Crystal & Case & Method & Remark & Result \\
\hline
bare TiN(100) & RuO4 adsorbed on a full inhibitor layer of 1,2,4-triazole (bound by triazole → C2H2N3* + ½ H2; 5.6 per nm²), less one molecule per cell,, 1.78 nm² cell & transition-state theory on rev-vdW-DF2//r²SCAN+rVV10 & not checked against measurements; with estimated vibrations & Arrhenius desorption activation energy of the intact molecule at 250 °C 4.29 eV; log10[k$_{des}$,mol (s⁻¹)] at 150 °C -33.3; log10[k$_{des}$,mol (s⁻¹)] at 250 °C -23.5; log10[k$_{des}$,mol (s⁻¹)] at 350 °C -16.9 \\
Cu$_2$O(100) slab with 5.6 bridge-bonded OH per nm² (native Cu oxide model) & aniline adsorbed, supercell area of 1.43 nm² & transition-state theory on r²SCAN+rVV10 & not checked against measurements & Arrhenius desorption activation energy of the intact molecule at 250 °C 0.80 eV; log10 of the prefactor of molecular desorption in s⁻¹ at 250 °C 17.4; log10[k$_{des}$,mol (s⁻¹)] at 150 °C 7.9; log10[k$_{des}$,mol (s⁻¹)] at 250 °C 9.7; log10[k$_{des}$,mol (s⁻¹)] at 350 °C 10.9; log10[k$_{des}$,mol (s⁻¹)] at 450 °C 11.8 \\
α-cristobalite SiO$_2$(101) surface with 4.9 NH$_2$ groups per nm² & RuO4 adsorbed, supercell area of 1.63 nm² & transition-state theory on optB88-vdW//r²SCAN+rVV10 & not checked against measurements; the slab has a lower form; the surface is metastable, as it has a lower form & Arrhenius desorption activation energy of the intact molecule at 250 °C 0.39 eV; log10[k$_{des}$,mol (s⁻¹)] at 150 °C 11.0; log10[k$_{des}$,mol (s⁻¹)] at 250 °C 11.9; log10[k$_{des}$,mol (s⁻¹)] at 350 °C 12.5; log10[k$_{des}$,mol (s⁻¹)] at 450 °C 12.9 \\
amorphous Si3N4 with 4.3 NH2 and 4.3 NH per nm² & BCl3 adsorbed, 1.16 nm² cell & transition-state theory on r²SCAN+rVV10 & not checked against measurements; includes a surface proton's move; one patch of a glass that a learned potential made; the slab has a lower form & Arrhenius desorption activation energy of the intact molecule at 250 °C 1.68 eV; log10 of the prefactor of molecular desorption in s⁻¹ at 250 °C 17.4; log10[k$_{des}$,mol (s⁻¹)] at 150 °C -2.6; log10[k$_{des}$,mol (s⁻¹)] at 250 °C 1.2; log10[k$_{des}$,mol (s⁻¹)] at 350 °C 3.8; log10[k$_{des}$,mol (s⁻¹)] at 450 °C 5.7 \\